First-principles data

Within r²SCAN, ZrSn3S8 (R-3m, no. 166) (+1.5% biaxial strain in the (0001) plane, other dimensions held) (remark: without LO-TO splitting) is found to have an ω_max(Γ) of 328 cm⁻¹.

B12PbSn (P4/mmm) was studied in MACE-MPA-0 (machine-learned potential), where its cell volume per atom equals 10.4 Å³/atom.